CH$_{2}$CHCH(CH$_{2}$)O* + O* → CH$_{2}$CH(O)CHCH* + OH* step on the (110) surface of Mo
functional: harmonic transition-state theory on optB88-vdW//rev-vdW-DF2
remark: the same calculation in rev-vdW-DF2 missed its lab check on barriers
log10 of the forward rate constant in site⁻¹ s⁻¹ at 200 °C and unit coverages: 0.6
log10 of the forward rate constant in site⁻¹ s⁻¹ at 300 °C and unit coverages: 2.8
log10 of the forward rate constant in site⁻¹ s⁻¹ at 400 °C and unit coverages: 4.4
lg(k$_{rev}$/s⁻¹) at 300 °C, site-normalised, unit coverages: 7.2

sinoite (disilicon dinitride oxide), nearest-neighbor F$_{\mathrm{O}}$–V$_{\mathrm{Si}}$ pair, minimum-energy configuration at every charge state
functional: HSE06 hybrid DFT
remark: the supercell may bias an open shell's anisotropy; not checked against measurements
shift of the defect formation energy on -1.5% hydrostatic volume change, q = -1, Fermi level pinned at the valence band maximum: 54 meV
shift of the defect formation energy on +1.5% hydrostatic volume change, q = -1, Fermi level pinned at the valence band maximum: -76 meV
formation enthalpy change of the defect in charge state -1 with -2% equibiaxial strain in the (001) plane, Fermi energy at the valence-band edge: 84 meV
formation enthalpy change of the defect in charge state -1 with +2% equibiaxial strain in the (001) plane, Fermi energy at the valence-band edge: -306 meV
change in defect formation energy at -1% strain under uniaxial stress along [100], charge state -1, Fermi level at the VBM: 59 meV
change in defect formation energy at +1% strain under uniaxial stress along [100], charge state -1, Fermi level at the VBM: -82 meV

a-InGaZnO (In:Ga:Zn = 1:1:4), O atom (neighbours Ga at 1.81 Å (which has 3 O), Zn at 1.99 Å (4 O), In at 2.11 Å (6 O); 2.96 Å from the defect) at an O vacancy (charge +1; the missing O was bonded to 1 Ga and 2 Zn; nearest metals Zn at 1.8 Å, Ga at 1.9 Å, Zn at 2.3 Å, Zn at 3.5 Å and Zn at 3.6 Å)
functional: HSE06 on r2SCAN geometries
remark: not checked against measurements; a learned potential made the glass; this form is never the stable one in HSE06
A$_{iso}$(¹⁷O): -55.0 MHz
smallest-magnitude principal value of the ¹⁷O hyperfine tensor: -37.7 MHz
principal ¹⁷O HFCC (middle in magnitude): -38.1 MHz
largest-magnitude principal component of the oxygen-17 hyperfine interaction: -89.2 MHz

tetragonal barium titanate, Cr$_{\mathrm{Ba}}$ center
functional: HSE06 hybrid DFT
remark: the perfect host is probably unstable at 0 K; a further charge may be stable; a charge may not be stable; this method missed its lab check
most positive stable charge: 4 e

I atom transfer from adsorbed SiI$_{3}$N(CH$_{3}$)$_{2}$ to the Si-terminated (112) surface of tetragonal MoSi$_{2}$, leaving SiI$_{2}$N(CH$_{3}$)$_{2}$*
functional: r2SCAN+rVV10//rev-vdW-DF2
remark: the same calculation in rev-vdW-DF2 missed its lab check
reaction barrier measured from the adsorbed reactant: 0.42 eV
E$_{TS}$ relative to the gas-phase reactant: -0.79 eV

first transition state in the aqueous cleavage of the Si-O bond of Si(OH)3-OSO2OH (a cluster model of SiO2 in sulfuric acid) by water, 3 further explicit waters, in pure water, associative path; at this point: Si-O forms
functional: ωB97M-V/SMD//B3LYP-D4
Si-O WBO (bond to leaving group): 0.60
IAO atomic charge at the Si centre: 1.91 e
q$_{IAO}$(leaving O): -0.95 e
Wiberg bond index of the forming Si–O bond: 0.19

the gas-phase protolysis TaCl5 + N2H4 → Ta(NH2NH)Cl4 + HCl
functional: transition-state theory with Eckart tunneling on ωB97M-V//ωB97X-D3(BJ)
remark: this method missed its lab check on rates; overstated, as the saddle lies below the reactants
log10 of the ratio of reaction rate to collision rate at 100 °C in the high-pressure limit: -5.5
log10 of the ratio of reaction rate to collision rate at 200 °C in the high-pressure limit: -5.6
log10 of the ratio of reaction rate to collision rate at 300 °C in the high-pressure limit: -5.7
log10 of the ratio of reaction rate to collision rate at 400 °C in the high-pressure limit: -5.7

4H-SiC [P63mc], B on C's site next to a vacancy of C, 4H polytype, charge 0, spin 1/2, on the quasi-cubic site of C and the quasi-cubic site of C, about C1 symmetry, nucleus: Si with 3 C at 1.85 to 1.91 Å, with the most spin
functional: HSE06 hybrid DFT
net unpaired spin inside the atomic Voronoi polyhedron: 0.207 electrons
N$_{s}$↑ − N$_{s}$↓ in the atom's PAW sphere: 0.020 electrons
p-orbital spin population in the atom's PAW sphere: 0.069 electrons
d-orbital spin population in the atom's PAW sphere: 0.007 electrons

monoclinic arsenic telluride, Al$_{\mathrm{i}}$ center
functional: DD-RSH-CAM
remark: this charge state isn't settled
minimum Al–As interatomic distance in charge state +3: 2.67 angstrom
minimum Al–Te interatomic distance in charge state +1: 2.69 angstrom

Ru-rich (2 1 0) antiphase boundary with displacement vector 1/2[1 $\bar{1}$ 1] in CsCl-type RuAl
functional: r2SCAN meta-GGA
largest void radius, taken to atomic centers with no atomic radius subtracted: 1.74 angstrom

bare TiN(100) vs. a-SiO$_{2}$, σ(OH) = 4.1 nm⁻², initial uptake of bis(tert-butylimido)bis(dimethylamido)molybdenum after the inhibitor butanethiol (100 Pa; a full layer wherever it stays), precursor pressure at the surface 10 Pa
functional: transition-state theory on rev-vdW-DF2//r2SCAN+rVV10 (no better than guessing on published processes)
remark: this method missed its lab check on sticking probabilities; first steps on ideal surfaces, not a film's selectivity; one patch of a glass that a learned potential made; the slab has a lower form; this approach missed its lab check on selectivity; uptake on SiO2 may be too high; uptake on TiN(100) is rough
decades of uptake selectivity, TiN(100) over SiO$_{2}$, at 150 °C: -82.9
decades of uptake selectivity, TiN(100) over SiO$_{2}$, at 250 °C: -69.2
decades of uptake selectivity, TiN(100) over SiO$_{2}$, at 350 °C: -59.9

peroxide defect formed by hole self-trapping (charge state +2) in amorphous In-Ga-Zn-O (In:Ga:Zn = 1:4:1), on atoms within a few Å of an O site at the top of the valence band, originally bonded to Ga at 1.84 Å, Zn at 2.04 Å, Ga at 2.18 Å, In at 2.27 Å
functional: HSE06 hybrid DFT
remark: a learned potential made the glass; not checked against measurements, and a related check on crystals missed; a single hole may be bound too weakly; one site in one model; includes a lasting rearrangement of the glass
effective Hubbard correlation energy U of the defect: -0.27 eV

(101) surface of α-cristobalite SiO$_{2}$ with a single-silanol density of 4.9 nm⁻², O atom (in CHCl3MoO2; bonded to C and Mo; accepting an H bond from O; one of 2 alike) of the adsorbed product of the step O-MoCl4* + HCOOH → O-MoCl3(O2CH)* + HCl (earlier: MoCl5 binds at O-H and loses Cl as HCl), adsorbate coverage of 0.61 per nm²
functional: PBEsol ΔSCF on r2SCAN+rVV10 geometries
remark: not checked against measurements; the product may have lower forms
O 1s core-electron binding energy shift (ΔCEBE) relative to O bound to C in an isolated HCOOH molecule: -0.19 eV

amorphous Al$_{2}$O$_{3}$ with 7.2×10¹⁴ OH/cm², tetrakis(dimethylamido)molybdenum adsorbed on a full inhibitor layer of bis(dimethylamino)dimethylsilane (bound by SiMe2(NMe2)2 + H* → SiC4H12N* + C2H7N; 1.8 per nm²), 1.11 nm² surface unit cell
functional: optB88-vdW//r2SCAN+rVV10
remark: not checked against measurements; one patch of a glass that a learned potential made; the slab has a lower form
molecular ΔE$_{ads}$ (negative for binding): -0.84 eV

polar orthorhombic (Pca21) HfO2 with Pr on 6.25% of the cation sites and compensating vacancies on 1.56% of the O sites, stress-free, one quasi-random Hf30Pr2O63 cell
functional: HSE06 hybrid DFT
remark: not checked against measurements
a: 5.276 angstrom
unit-cell parameter b: 5.060 angstrom
cell parameter c: 5.103 angstrom

O$_{2}$ on the unpassivated (10$\bar{1}$0) face of wurtzite ZnO, molecular adsorption, coverage 0.75 nm⁻²
functional: r2SCAN+rVV10
sum of the net atomic Bader charges over the adsorbate: -0.02 e
ΔE$_{vac}$ on adsorption: -0.13 eV
modulus of the adsorbate's Hirshfeld-projected spin magnetic moment: 1.94 μB

Na atom dissolved interstitially in amorphous TeO$_{2}$, net charge +1, mean of the cells
functional: PBEsol on r2SCAN geometries
remark: not checked against measurements; a learned potential made the glass
E$_{m}$ (10 Å, from lowest-energy site): 1.21 eV

monoclinic HfO2 [P21/c], In on Hf's site, charge +1, spin 1, about C1 symmetry, nucleus: O with 2 Hf at 2.14 to 2.29 Å and 1 In at 2.21 Å, with the most spin
functional: HSE06 hybrid DFT
remark: a lower, rearranged state exists
isotropic ¹⁷O HFCC: -23.6 MHz
anisotropic ¹⁷O hyperfine coupling constant b (A∥ = a + 2b): -61.1 MHz
¹⁷O nuclear quadrupole coupling e²Qq/h: -13.9 MHz
asymmetry parameter η: 0.17
net unpaired spin inside the atomic Voronoi polyhedron: 0.839 electrons
N$_{s}$↑ − N$_{s}$↓ in the atom's PAW sphere: 0.012 electrons

electron-induced heterolytic cleavage CCl$_{2}$Br$_{2}$ → CClBr$_{2}$⁺ + Cl⁻ in the gas phase
functional: ωB97M-V//ωB97X-D3(BJ)
remark: not checked against measurements
reaction threshold energy from thermochemistry at 0 K: 7.19 eV

(0001) surface of β-Si$_{3}$N$_{4}$ covered by 6.0 NH$_{2}$ and 6.0 NH per nm², reaction Mo(CO)6 → Mo(CO)5* + CO (neutral ligand's displacement), surface cell area 1.50 nm²
functional: r2SCAN+rVV10
Bader partial charge of the reacting nitrogen atom at the transition state: -1.54 e
Bader partial charge of the reacting molybdenum atom at the transition state: 1.42 e
Bader partial charge of the reacting carbon atom at the transition state: 1.13 e

isolated Ti⁰–Cu⁰ atom pair, lowest-energy state found, μ > 0 for Cu(δ+) polarity
functional: scalar-relativistic r2SCAN
dipole moment with the atoms 1.8 Å apart: -1.63 D
dipole moment with the atoms 2 Å apart: -1.55 D

cubic germanium [Fd$\bar{3}$m, no. 227], stretched along [111], otherwise unconstrained
functional: r2SCAN meta-GGA
remark: this method missed its lab check
ideal tensile strength (first maximum of the true stress): 14.5 GPa
normalised ideal strength σ$_{id}$/E: 0.095

a-InGaZnO (In:Ga:Zn = 1:3:2), O atom (neighbours Ga at 1.83 Å (which has 5 O), Ga at 1.83 Å (3 O), Zn at 1.90 Å (4 O); 2.94 Å from the defect) at an O vacancy (charge +1; the missing O was bonded to 3 Ga; nearest metals Ga at 1.7 Å, Ga at 1.8 Å, Ga at 1.9 Å, Zn at 3.5 Å and Zn at 3.5 Å)
functional: r2SCAN meta-GGA
remark: not checked against measurements; a learned potential made the glass; this form is never the stable one in HSE06
A$_{iso}$(¹⁷O): -49.9 MHz
smallest-magnitude principal value of the ¹⁷O hyperfine tensor: -39.4 MHz
principal ¹⁷O HFCC (middle in magnitude): -39.7 MHz
largest-magnitude principal component of the oxygen-17 hyperfine interaction: -70.7 MHz

the reaction NH3* + F* → NH2* + HF* on Rh(111)
functional: harmonic transition-state theory on optB88-vdW//rev-vdW-DF2
remark: the same calculation in rev-vdW-DF2 missed its lab check on barriers
lg(k$_{rev}$/s⁻¹) at 300 °C, site-normalised, unit coverages: 8.8